DD-RSH-CAM gives a Ge atom occupying a W lattice site (Ge$_\text{W}$) in 2H-tungsten diselenide (remark: a lower state may be missing) a q$_{max}$ (stable charge states) of 1 e.
transition-state theory on optB88-vdW//r²SCAN+rVV10 predicts that the reaction O-H* + Ru(tmm)(CO)3 → O-Ru(CO)3(tmm·H)* (Ru(tmm)(CO)3 = tricarbonyl(trimethylenemethane)ruthenium) at a full inhibitor layer of 3-hexyne (bound by hexyne + H* → C6H11*; 2.8 per nm²) on OH-covered Cu$_{2}$O(100) (5.6 bridging OH per nm²), a model for native Cu oxide (1.43 nm² cell, gas at 10 Pa) (remark: not checked against measurements; the product can fall back, so it assumes a further step that takes 1 s; with estimated vibrations) has a log10 of the net turnover frequency in s⁻¹ at 150 °C, neglecting competing reactions of -32.2, a log10 of the net turnover frequency in s⁻¹ at 250 °C, neglecting competing reactions of -28.7 and a log10 of the net turnover frequency in s⁻¹ at 350 °C, neglecting competing reactions of -26.3.
scalar-relativistic r²SCAN gives a two-atom system of uncharged F and Ba in free space (lowest electronic state found) an energy of the second-lowest electron configuration found relative to the lowest at r = 0.8 Å of 0.53 eV, an energy of the second-lowest electron configuration found relative to the lowest at r = 0.9 Å of 0.67 eV, an energy of the second-lowest electron configuration found relative to the lowest at r = 1 Å of 0.73 eV, an energy of the second-lowest electron configuration found relative to the lowest at r = 1.1 Å of 0.81 eV and an energy of the second-lowest electron configuration found relative to the lowest at r = 1.2 Å of 0.91 eV.
optB88-vdW on rev-vdW-DF2 geometries gives an ordered monolayer of the alkyne C20H38 (R-C≡CH → RCC* + ½ H2, R = octadecyl) on bare Mo(110) (4.09 molecules per nm², 2 per cell) (remark: not checked against measurements) an energy change per molecule on reaction of the gas with the uncoated surface (negative if energy is released) of -5.23 eV.
ωB97M-V//PBE0-D3(BJ) gives the gas-phase reaction cymene → cyclo[C(CH3)CHCHC(CHCH3)CHCH] + CH3 (cymene: p-cymene) a Δ$_{r}$H(298 K) of 321.4 kJ mol⁻¹.
rev-vdW-DF2 gives the Ti(NH$_{2}$)Cl$_{2}$ + H → Ti(NH$_{2}$)Cl + HCl reaction with all species adsorbed on N/Ti-terminated TiN(100) (remark: this method missed its lab check; only an estimate, as no saddle converged; a reactant or product has no intact minimum) an activation energy relative to the separately adsorbed reactants of 2.07 eV.
r²SCAN on HSE06 geometries gives a Fe atom occupying a Ga lattice site neighboring a N vacancy (Fe$_\text{Ga}$–V$_\text{N}$) in gallium nitride (charge +1, spin 5/2, about Cs symmetry, nucleus: Ga with 4 N at 1.94 to 1.95 Å, 3.19 Å from the atom with the most spin, mean of 2 alike) (remark: the sign means little, as η is near 1) a ⁶⁹Ga quadrupolar coupling constant C$_{Q}$ of 4.24 MHz.
ωB97M-V//ωB97X-D3(BJ) gives the gas-phase dissociative ionization e⁻ + InO2 → InO + O⁺ + 2 e⁻ (remark: not checked against measurements) a 0 K thermochemical threshold energy of 16.02 eV.
LDA predicts that Y-doped layered hexagonal Al$_{0.67}$Sc$_{0.33}$N (12.5% of cation sites, layers held flat) (stress-free, one quasi-random Al26Sc16Y6N48 cell) (remark: not checked against measurements) has a relative energy with respect to the wurtzite phase of 54.4 meV per formula unit.
r²SCAN+rVV10//rev-vdW-DF2 gives cyclo[C(C(CH$_{2}$)(CH$_{3}$))CHCHC(CH$_{3}$)CHCH]* on Ru(10$\bar{1}$1) (remark: the same calculation in rev-vdW-DF2 missed its lab check on binding energies) a Gibbs free energy change on adsorption (harmonic) at 200 °C and 10 Pa of -3.21 eV, a Gibbs free energy change on adsorption (harmonic) at 300 °C and 10 Pa of -2.88 eV and a Gibbs free energy change on adsorption (harmonic) at 400 °C and 10 Pa of -2.55 eV.
PBEsol ΔSCF on r²SCAN+rVV10 geometries predicts that a C atom (in CH3; bonded to 3 H, and to 3 W of the surface) of reacted SiMe3(NHSiMe3) (split into C5H16NSi2 (on W) and CH3 (on W)) on W(110) (clean surface) (coverage 0.88 per nm²) (remark: its lab check passed, but had no case like this; other products may be lower) has a C 1s core-electron binding energy (CEBE) from E$_{F}$ on a scale anchored to one measured line of 284.53 eV.
harmonic transition-state theory on RPBE//rev-vdW-DF2 predicts that the reaction Rh(acac)(CO)2* + O* → Rh(CH3C(O)CHC(CH2)O)(CO)2* + OH* on Rh(111) precovered with 5.1 O per nm² (1.57 nm² cell, acac: acetylacetonate) (remark: may be too fast, as any rise to the separated fragments isn't counted) has a common logarithm of the rate constant of the forward reaction in s⁻¹ per site, at 200 °C and unit coverages of 0.4, a common logarithm of the rate constant of the forward reaction in s⁻¹ per site, at 300 °C and unit coverages of 2.4 and a common logarithm of the rate constant of the forward reaction in s⁻¹ per site, at 400 °C and unit coverages of 3.9.
r²SCAN+rVV10 predicts that the reaction O-H* + Ru(EtCp)2 → O-Ru(EtCp)* + EtCpH (Ru(EtCp)2 = bis(ethylcyclopentadienyl)ruthenium) at a full inhibitor layer of acetic acid (bound by AcOH + OH* → C2H3O2* + H2O; 4.1 per nm²), less one molecule per cell, on amorphous TiO$_{2}$ surface with an OH density of 4.1 nm⁻² (1.46 nm² cell) (remark: an unconfirmed saddle; one patch of a glass that a learned potential made) has a d$_{TS}$(H–C), reacting atoms of 1.39 Å, a d$_{TS}$(Ru–O), reacting atoms of 2.15 Å, a d$_{TS}$(O–H), reacting atoms of 1.21 Å, a r$_{TS}$(Ru–C), shortest of 5 reacting contacts of 2.29 Å and a reacting Ru-C distance at the transition state, longest of 5 of 3.09 Å.
r²SCAN-D4//ωB97X-D3(BJ) predicts that the gas-phase dissociative ionization e⁻ + BCl(OMe) → B(OMe)⁺ + Cl + 2 e⁻ (remark: not checked against measurements) has a 0 K thermochemical threshold energy of 12.22 eV.
binary-encounter-Bethe (BEB) theory on Hartree-Fock orbitals with an ωB97M-V threshold predicts that gaseous GaH2(NMe3) (name: dihydrido(trimethylamine)gallium) (remark: not checked against measurements) has a total EI cross section (50 eV) of 13.6 Å², a total EI cross section (70 eV) of 14.3 Å², a total EI cross section (100 eV) of 13.9 Å², a total EI cross section (200 eV) of 11.1 Å², a total EI cross section (500 eV) of 6.67 Å² and a total EI cross section (1000 eV) of 4.12 Å².
rev-vdW-DF2 predicts that the elementary step HfHCl* → HfCl* + H* at the Hf/N-terminated (100) surface of HfN has a breaking Hf-H bond distance at the TS of 3.35 Å, a magnitude of the TS imaginary frequency with the slab atoms held fixed of 343 cm⁻¹, a net Bader charge of the adsorbate at the transition state of -0.55 e and a ZPVE correction to the forward barrier height of -0.07 eV.
HSE06 ΔSCF on r²SCAN+rVV10 geometries gives a Cl atom (in AlCl2; bonded to Al) of the adsorbed product of the step O-H* + AlCl3 → O-AlCl2* + HCl on OH-terminated amorphous SiO$_{2}$ (4.1 OH nm⁻²) (coverage 0.69 per nm²) (remark: not checked against measurements; one small patch, and a learned potential made the glass; the surface is metastable, as it has a lower form; the product may have lower forms) a Cl 2p3/2 binding energy minus that of Cl bonded to Al in gaseous AlCl$_{3}$ of -1.72 eV.
r²SCAN + transition-state theory with r²SCAN vibrations predicts that a Si vacancy (V$_\text{Si}$) in rhodium silicide (P2$_{1}$3) (remark: this method missed its lab check on diffusion in compounds) has a log10 of the defect diffusion coefficient in cm²/s at 300 °C of -7.9.
ωB97M-V/C-PCM//B3LYP-D4 gives cleavage of the Si–C bond in Si(CH$_{3}$)$_{3}$-CH$_{3}$, a molecular model of low-k organosilicate glass, by aqueous HF (3 further explicit waters, etchant at 1 mol/L, direct path with no adduct) (remark: this method missed its lab check) a largest free energy barrier at 25 °C measured from the reactants or any preceding minimum of 176.7 kJ mol⁻¹ and a decadic logarithm of the Eyring–Polanyi rate per bond in s⁻¹ at 25 °C with etchant at 1 mol dm⁻³ of -18.2.
PBEsol gives randomly placed Hf atoms on Si sites in HfSi2 (Cmcm) (5.9 per 100 lattice sites, or 9% of the Si sites) (remark: many defects may have changed form on relaxing; a cell changed shape, which a film might not allow) a root mean square deviation (RMSD) of atomic positions from the lattice sites of 0.27 Å and a largest principal strain against the perfect crystal at equal volume (in any cell, uncertain by up to 2 points) of 3.4 %.
HSE06 on r²SCAN geometries predicts that a Zn atom (bonded to 5 O; 3.32 Å from the defect) at interstitial H (charge +1; as a hydroxyl; nearest metals Zn at 2.3 Å, Ga at 2.4 Å, Ga at 2.7 Å, Zn at 2.8 Å and Zn at 3.2 Å) in amorphous In-Ga-Zn-O (In:Ga:Zn = 1:1:4) (remark: such values missed their lab check; a learned potential made the glass; includes a lasting rearrangement of the glass) has a ⁶⁷Zn quadrupole coupling constant (C_Q) of -13.5 MHz.
ωB97M(2)//PBE0-D3(BJ) predicts that the gas-phase reaction TiCp2Me2 + HF → TiCp2MeF + CH4 (remark: not checked against measurements) has a ΔH$_{rxn}$ at 298 K of -194.8 kJ mol⁻¹.
B2GP-PLYP-D3(BJ)//ωB97X-D3(BJ) predicts that the gas-phase ion-pair formation e⁻ + IrCp(CO)(OH2) → IrCp(OH2)⁻ (as loosely held pieces) + CO⁺ + e⁻ (remark: not checked against measurements) has a 0 K thermochemical threshold energy of 16.51 eV.
harmonic transition-state theory on r²SCAN+rVV10//rev-vdW-DF2 predicts that the reaction Ti(N(CH3)2)3* → Ti(N(CH3)2)2* + N(CH3)2* on Al-terminated Al3Ti(110) (remark: the same calculation in rev-vdW-DF2 missed its lab check on barriers; the program warned about an electronic state) has a log10 k$_{fwd}$ (s⁻¹) at 200 °C of 1.6, a log10 k$_{fwd}$ (s⁻¹) at 300 °C of 3.5 and a log10 k$_{fwd}$ (s⁻¹) at 400 °C of 4.8.
B3LYP-D4/C-PCM gives the second intermediate in the aqueous cleavage of the Si-O bond of Si(OH)2F-OSiH3 (a cluster model of SiO2) by acid hydrolysis with H3O⁺ (6 further explicit waters, etchant at 1 mol/L, associative path; at this point: adduct) a Si–O_LG distance (LG: leaving group) of 1.783 Å.
r²SCAN-D4//ωB97X-D3(BJ) predicts that gaseous BMe(PH3) (name: methyl(phosphine)boron) (remark: not checked against measurements; a ground state's spin is unsure) has a vertical ionization energy of 6.85 eV and an EA (adiabatic) of 0.19 eV.
HISS predicts that a vacancy of O in HfO2 (Pca21) (on the O site with 4 Hf neighbours at a mean 2.18 Å, net spin 1 μB at charge +1 and 0 μB at charge 0, in a metastable form at charge +1) (remark: such barriers missed their lab check, and real ones can be far lower) has an E$_{b}$,n (classical, CC diagram, q = +1 before capture) of 0.49 eV and a Marcus barrier height for electron trapping at the defect with charge +1 of 0.42 eV.
LDA on r²SCAN+rVV10 geometries gives a free-standing (101) film of 6 cation layers cut from tetragonal (P42/nmc) HfO2 (indexed on a 3.6 × 3.6 × 5.2 Å cell, bare, doped with 1 Mg for Hf and 1 O vacancy per 45 Å² cell, dopants in the middle layers) (remark: not checked against measurements; includes the doped film's leaving its phase) a solution energy (taking up rock-salt MgO and giving off monoclinic HfO2) of 0.336 eV per Mg and a doping-induced change in vacuum-level offset (absolute value) of 0.13 eV.
PBEsol gives the band of the bend of OH bonded to two Al (the 2nd highest in wavenumber of 3 such; 2 modes per cell) at the reacting site before the step O-H* + HfI4 → O-HfI3* + HI on hydroxylated α-Al$_{2}$O$_{3}$(0001) (15.3 bridging OH/nm²) (1.4 nm² cell) (remark: not checked against measurements; less sure, as it couples to atoms that were held; rough, from few k-points) an absolute IR intensity A per cell (E ∥ surface, both directions summed) of 320 km/mol.
ωB97M-V//r²SCAN+rVV10 gives the reaction Y* + F* + HNMe2(g) → Y(NMe2)* + HF(g) at a top Y atom (originally bonded to 8 F) on YF3(010) (1.66 nm² cell) (remark: not checked against measurements) a ΔE$_{rxn}$ for the ligand-uptake step of 1.43 eV.
r²SCAN predicts that interstitial F (F$_\text{i}$) in monoclinic zirconia (net spin 1 μB at charge 0 and 0 μB at charge -1, in a metastable form at charge -1) (remark: the host also self-traps holes; such energies were too low in their lab check) has a vertical photoionization energy for hole emission from charge state 0 of 2.66 eV.
r²SCAN gives F segregant at the N-terminated Rh(111)/TiN(111) coincidence interface (substituting on the most open Rh site, one solute atom per 1.00 nm², matched at 16:13 surface cells, rotated by 13.9°, TiN strained by -0.4% and -0.4%) (remark: not checked against measurements; an idealized interface, with no sites tried inside the TiN; a lower, rearranged form isn't counted) a solute segregation energy, referenced to a substitutional site in bulk Rh (negative values favour segregation) of -0.44 eV.